Formula	Space group	Case	Theory	Result
BaCdBiH	P4/nmm	on the lattice of BaCdBiF	SevenNet-l3i5 (machine-learned potential)	G_Hill 4.86 GPa; Hill-averaged Young's modulus 13.90 GPa; elastic stiffness c11 62.48 GPa; elastic stiffness c12 31.80 GPa; elastic stiffness c13 25.01 GPa; elastic stiffness c33 31.61 GPa
VNi	I41/amd	-	SevenNet-0 (machine-learned potential)	G_Hill 33.00 GPa; Hill-averaged Young's modulus 93.72 GPa; E − E(CsCl-type) -124.9 meV per atom; νH 0.420; longitudinal acoustic velocity (polycrystalline average) 5.631 km s⁻¹; polycrystalline shear wave velocity 2.094 km s⁻¹
Sr3RhC3P2N	Pm	-	SevenNet-l3i5 (machine-learned potential)	G_Hill 10.33 GPa; Hill-averaged Young's modulus 27.94 GPa; νH 0.353; longitudinal acoustic velocity (polycrystalline average) 3.630 km s⁻¹; polycrystalline shear wave velocity 1.732 km s⁻¹; Debye temperature derived from elastic moduli 203.8 K
tristrontium aluminate	R-3c	-	r²SCAN	G_Hill 22.14 GPa; Hill-averaged Young's modulus 60.43 GPa; elastic stiffness c11 150.8 GPa; elastic stiffness c12 94.56 GPa; elastic stiffness c13 30.91 GPa
Au2Cu3	R-3m	-	EAM (force field)	G_Hill 28.81 GPa; Hill-averaged Young's modulus 80.78 GPa; elastic stiffness c11 195.2 GPa; elastic stiffness c12 119.0 GPa; elastic stiffness c13 103.6 GPa; elastic stiffness c33 191.5 GPa
Hg3Zn2CdS3Se3	Cm	-	MACE-MPA-0 (machine-learned potential)	G_Hill 16.31 GPa; Hill-averaged Young's modulus 43.91 GPa; νH 0.346; longitudinal acoustic velocity (polycrystalline average) 3.342 km s⁻¹; polycrystalline shear wave velocity 1.623 km s⁻¹; Debye temperature derived from elastic moduli 182.5 K
Pt3CuGe6	R-3m	-	PET-OMat-S (machine-learned potential)	G_Hill 26.84 GPa; Hill-averaged Young's modulus 74.52 GPa; elastic stiffness c11 142.7 GPa; elastic stiffness c12 95.85 GPa; elastic stiffness c13 81.04 GPa; elastic stiffness c33 204.4 GPa
krypton	Fm-3m	-	rVV10	G_Hill 2.80 GPa; Hill-averaged Young's modulus 7.18 GPa; elastic stiffness c11 7.61 GPa; elastic stiffness c12 4.55 GPa; elastic stiffness c44 4.18 GPa